Q: What does PBEsol+DMFT give for a Ba3TcO6(010) slab (C2/m) (6.0 Å slab)?
A: The largest persistent d-electron local moment in the paramagnet is 0.831 μB and the highest instantaneous on-site magnetic moment of the d electrons is 1.744 μB.

Q: What does HSE06 give for a CaPb(110) slab (P4/mmm) (12.6 Å slab)?
A: The calculated band-gap energy is 0.0 eV.

Task: estimate the PBEsol result for the (100) surface of NbPd7 (I4/mmm) (3.9 Å film).
Answer: density of states within about 0.2 eV of the Fermi energy 0.691 states/eV per atom

Task: estimate the r2SCAN result for Sn6Ge14As (Cm) (intermediate pair).
Answer: density of states within about 0.4 eV of the Fermi energy 0.194 states/eV per atom

Task: estimate the HSE06 result for a Ti_Cu center in cubic cuprous nitride (site fraction 1/24) (remark: doubtful: the moment doesn't fit the electron count, so bands are partly filled on this k-mesh).
Answer: calculated HOMO-LUMO energy gap ΔE_HL 0.000 eV, total spin moment per cell 2 μB and largest single-site spin moment (m_max) 1.081 μB

Q: What does PET-OMat-S (machine-learned potential) give for Hf2FeCu (Fm-3m)?
A: The bulk elastic modulus is 144 GPa.

Q: What does AM05 give for LaScPd10Ge4 (C2/m) (remark: doubtful: it includes the strain energy of another functional's geometry)?
A: The ΔH_f is -0.6 eV per atom.

Q: What does vdW-DF give for a Cl_S center (site 1 of 2) in SnPtS2Te2 (P3m1) (site fraction 1/8)?
A: The density of states within about 0.4 eV of the Fermi energy is 0.395 states/eV per atom.

Experimentally, BaSi2 (Pnma) has a band gap of 1.3 eV (orthorhombic BaSi2 type, 300 K, indirect).
Q: What does r2SCAN+rVV10 give for orthorhombic barium silicide?
A: The calculated largest energy gap near the Fermi level is 0.960 eV and the calculated HOMO-LUMO energy gap ΔE_HL is 0.960 eV.

Task: estimate the r2SCAN+SOC result for an Au_Pt center (site 3 of 4) in Mg2RuPt9 (P4/mmm) (site fraction 1/18).
Answer: density of states within about 0.4 eV of the Fermi energy 0.861 states/eV per atom

Task: estimate the r2SCAN+SOC result for a neutral Au vacancy in Zr2PdAu (P4/mmm) (32-atom cell).
Answer: density of states within about 0.4 eV of the Fermi energy 0.991 states/eV per atom

Task: estimate the HSE12s result for a HfAu5(100) slab (C2/m) (17.6 Å slab).
Answer: WF 4.9 eV

Task: estimate the SCAN+rVV10 result for In4Al3P4As3 (Cm).
Answer: calculated largest energy gap near the Fermi level 1.137 eV and calculated HOMO-LUMO energy gap ΔE_HL 1.137 eV

Q: What does r2SCAN+SOC give for a Sn_i[0] center in BaPdSn (P213) (24-atom host supercell)?
A: The density of states within about 0.4 eV of the Fermi energy is 0.425 states/eV per atom.

Task: estimate the PET-OMat-S (machine-learned potential) result for a v_Pt[0] center (4-fold site) in RbPt2Se3 (R-3m) (24-atom supercell, elemental reference states).
Answer: defect formation energy 1.7 eV

Q: What does LDA (VWN) give for VMoP2 (P-3m1)?
A: The calculated band-gap energy is 0.0 eV.